Computed values

1. β-silicon nitride (space group P63/m), N vacancy, N site, CN = 3 (Si), d_avg = 1.73 Å, M = 0 μB (q = +3), 1 μB (q = +2): DD-r2SCAN (remark: one charge is never the lowest (negative U)) mass-weighted displacement ΔQ between the charge states (+3/+2) 3.68 amu^½ Å, largest displacement of an atom between the charge states (+3/+2) 0.39 Å
2. water-solvated Si(OSiH3)2(OH)-OSiH3, before reaction begins at the bond denoted by the dash: B3LYP-D4/C-PCM Si-O distance (bond to the leaving group) 1.622 Å
3. gas-phase addition MoO2(acac)2 + H2O → MoO(acac)2(OH)2, acac: acetylacetonate: PW6B95-D3(BJ)//ωB97X-D3(BJ) (remark: not checked against measurements) reaction enthalpy at 298 K 56.4 kJ/mol
4. Mo–Rh pair (neutral atoms, isolated), lowest electronic state found, relative to the separated-atom limit: scalar-relativistic MP2 (remark: not checked against measurements) interaction energy (1.1 Å apart) 109.4 eV, interaction energy (1.2 Å apart) 64.08 eV, interaction energy (1.3 Å apart) 36.18 eV
5. gas-phase electron-impact reaction e + La(CF3)2 → La(CF3)⁺ + CF3 + 2e with rearrangement of the cation: PBE0-D3(BJ)//ωB97X-D3(BJ) (remark: not checked against measurements; the neutral has a lower form) thermochemical threshold energy at 0 K 6.79 eV
6. Mo(N(CH3)2)4 adsorbed on Mo(110) precovered with 4.6 O per nm², supercell area of 1.75 nm²: rev-vdW-DF2 net Bader charge on the adsorbate -0.37 e, work function change on adsorption -1.40 eV, highest harmonic wavenumber of the adsorbate 3106 cm-1
7. m-hafnium oxide, interstitial Ti, charge +3, spin 1/2, about C1 symmetry, nucleus: O with 1 Ti at 2.15 Å and 4 Hf at 2.20 to 2.44 Å, 2.15 Å from the atom with the most spin: HSE06 principal ¹⁷O hyperfine value (smallest in size) 2.28 MHz, principal ¹⁷O hyperfine value (middle in size) 3.08 MHz, principal ¹⁷O hyperfine value (largest in size) -9.26 MHz, core-polarization part of the isotropic ¹⁷O hyperfine coupling 1.72 MHz
8. cubic indium oxide, complex formed by F incorporated on the O sublattice and Si incorporated on the In sublattice, charge +2, on the In site with 6 O at 2.13 to 2.23 Å, atom: O with 1 Si at 1.69 Å and 2 In at 2.32 to 2.49 Å, 1.7 Å from the defect: r2SCAN ΔSCF (remark: such values missed their lab check) core-level O 1s binding-energy shift (relative to the perfect crystal) 1.27 eV, initial-state part of the O 1s shift (relative to the perfect crystal) 0.90 eV, final-state (screening) part of the O 1s shift (relative to the perfect crystal) 0.37 eV
9. cubic gallium antimonide, Zr incorporated on the Ga sublattice: G0W0@r2SCAN + r2SCAN+rVV10 relaxation energies (remark: an unsure finite-size correction; spin-orbit coupling matters here, and is left out; less sure for a partly filled d or f shell; not converged with the cell's size; not checked against measurements) transition level above valence band (+1/0) 0.51 eV
10. H interstitial in an amorphous Ga-Zn mixed oxide (Ga:Zn = 1:1 by moles of metal), avg. over sites: HSE06 (relaxed in HSE06) (remark: a learned potential made the glass; not checked against measurements; the RPA puts such levels lower in energy) transition level below conduction band (+1/-1, counting only the hydride at -1) -0.32 eV
11. wurtzite AlN co-doped with Ca (8.33% of cation sites) and Hf (8.33% of cation sites), (0001) layer biaxially strained by -1%, one Al40Ca4Hf4N48 quasirandom cell, no configurational averaging: r2SCAN+rVV10 mean Born effective charge of Al (perpendicular to c) 2.57 e, mean Born effective charge of Al (along c) 2.71 e, mean Born effective charge of Ca (perpendicular to c) 2.18 e, mean Born effective charge of Ca (along c) 2.32 e, mean Born effective charge of Hf (perpendicular to c) 3.57 e, mean Born effective charge of Hf (along c) 4.02 e
12. Si(111), with one H on each top Si atom, ordered monolayer of the alkene C10H20 (Si-H* + R-CH=CH2 → Si-CH2CH2R*, R = octyl), 3.13 molecules per nm², 2 per cell: rev-vdW-DF2 number of gauche bonds in the tails 0 per cell, mean number of bonds to the surface 1 per molecule, mean bond length from the molecule's C to the surface's Si 1.92 Å
13. a-InGaZnO (In:Ga:Zn = 1:3:6), O atom (bonded to 1 Ga and 2 Zn; 3.81 Å from the defect) at interstitial H (charge -1; as H on metal; nearest metals Zn at 1.6 Å, Zn at 1.6 Å, In at 2.7 Å, Zn at 3.1 Å and Zn at 3.2 Å): HSE06 on r2SCAN geometries (remark: such values missed their lab check; a learned potential made the glass; usually not the lowest form at this charge; includes a lasting rearrangement of the glass) quadrupole coupling C_Q of ¹⁷O 5.71 MHz
14. wurtzite AlN with Sc on 16.7% of the cation sites, with the dopants filling adjacent basal planes in turn, stress-free, Al40Sc8N48 cell, single domain: r²SCAN piezoelectric constant d33 6.8 pm/V, piezoelectric constant d31 -2.7 pm/V, piezoelectric constant d15 -3.6 pm/V, piezoelectric constant d33,f of a clamped film (along c) 4.71 pm/V
15. a-SiO2 at a surface coverage of 4.1 OH/nm², reaction O-H* + InMe3 → O-InMe2* + CH4 (first ligand exchange), cell area 1.45 nm²: r2SCAN+rVV10 (remark: one patch of a glass that a learned potential made) highest occupied level of the slab (after the step, with any gaseous product gone, relative to vacuum) -6.94 eV, lowest unoccupied level of the slab (after the step, with any gaseous product gone, relative to vacuum) -1.70 eV, change in the cell's outward dipole (after the step, with any gaseous product gone, from the surface before the step) 0.22 e Å
16. clean β-Ga2O3(010) surface, O atom (in C5HF6O2; bonded to C; accepting an H bond from O) of reacted hexafluoroacetylacetone (enol) (split into C5HF6O2 (on Ga and O) and H (on O)), surface coverage 0.73 nm⁻²: PBEsol ΔSCF on r2SCAN+rVV10 geometries (remark: not checked against measurements; the surface is metastable, as it has a lower form; other products may be lower) core-level O 1s binding-energy shift (relative to O bonded to C in gaseous Hhfac) -1.36 eV
17. Co(iPr-amd) adsorbed on Si-terminated CoSi2(111), iPr-amd: N,N'-diisopropylacetamidinate: RPBE//rev-vdW-DF2 (remark: the same calculation in rev-vdW-DF2 missed its lab check) formation energy (against Co(s), CH4(g), NH3(g) and H2(g)) 7.58 eV
18. hydroxylated (0001) surface of α-Al2O3 with a bridging OH coverage of 15.3 per nm², ordered monolayer of the silanetriol C12H12O3Si (O-H* + R-Si(OH)3 → O-Si(OH)2R* + H2O, R = biphenyl-4-yl): BEEF-vdW on rev-vdW-DF2 geometries (remark: not checked against measurements; the silanes aren't cross-linked; a small difference, which magnifies errors) reaction energy per added molecule (on going from 3.41 to 5.11 per nm², negative if favourable) 4.0 eV
19. tetragonal molybdenum disilicide (space group I4/mmm): RPBE + defect scattering theory (remark: not checked against measurements; only the initial slope, as a whole at.% may add far less) residual resistivity per at.% of excess Si (dilute limit, with Mo vacancy as the compensating defect) 130 μΩ cm
20. gaseous GaF2Br⁺, doublet, cation of: bromodifluorogallium: ωB97X-D3(BJ) harmonic wavenumber (mode 1 of 6 in ascending order) 75 cm-1, harmonic wavenumber (mode 2 of 6 in ascending order) 156 cm-1, harmonic wavenumber (mode 3 of 6 in ascending order) 164 cm-1, harmonic wavenumber (mode 4 of 6 in ascending order) 223 cm-1, harmonic wavenumber (mode 5 of 6 in ascending order) 714 cm-1, harmonic wavenumber (mode 6 of 6 in ascending order) 855 cm-1
21. hexagonal titanium (space group P63/mmc), interstitial Ag (Ag_i) diffusion: PBEsol on r2SCAN geometries (remark: not checked against measurements; activation energies built on it missed their lab check) migration barrier (within the (001) plane) 0.72 eV, migration barrier as a true interstitial, never resting on a host atom's site 0.25 eV
22. splitting of surface-bound SiF3 into surface-bound SiF2 and one fluorine adatom on the silicon/titanium-terminated (131) face of C54 TiSi2 (a-axis shortest, c-axis longest): harmonic transition-state theory on r2SCAN+rVV10//rev-vdW-DF2 (remark: the same calculation in rev-vdW-DF2 missed its lab check on barriers) log10 of the forward rate constant in s⁻¹ (200 °C) 10.9, log10 of the forward rate constant in s⁻¹ (300 °C) 11.2, log10 of the forward rate constant in s⁻¹ (400 °C) 11.5, log10 of the backward rate constant in s⁻¹ (300 °C, per site at unit coverages) 7.3
23. BaMgGe (space group P4/nmm), r2SCAN structure: r2SCAN + Boltzmann transport with a constant mean free path (remark: not checked against measurements; its Fermi surface is small, so slight doping could change this greatly) transverse orbital magnetoresistance Δρ/ρ (averaged over three axes, with field times mean free path at 100 T nm) 3.2 %, transverse orbital magnetoresistance Δρ/ρ (averaged over three axes, with field times mean free path at 1000 T nm) 97 %, longitudinal orbital magnetoresistance Δρ/ρ (averaged over three axes, with field times mean free path at 100 T nm) 0.86 %, longitudinal orbital magnetoresistance Δρ/ρ (averaged over three axes, with field times mean free path at 1000 T nm) 6.8 %
24. Si2H6* on mixed Ru/Si-terminated RuSi(110) (CsCl structure): detailed balance with unit sticking on optB88-vdW//rev-vdW-DF2 (remark: the same calculation in rev-vdW-DF2 missed its lab check on binding energies; an adsorbate has partly split) log10 of the desorption rate constant in s⁻¹ (200 °C) -9.0, log10 of the desorption rate constant in s⁻¹ (300 °C) -4.3, log10 of the desorption rate constant in s⁻¹ (400 °C) -1.1